First-principles data

Within r²SCAN+rVV10, Si/C co-substituted wurtzite AlN (2.08% of cation sites Si, 2.08% of anion sites C) (unstressed, disorder represented by a single Al47SiCN47 quasirandom cell) is found to have an average first-shell bond length of C of 1.880 Å.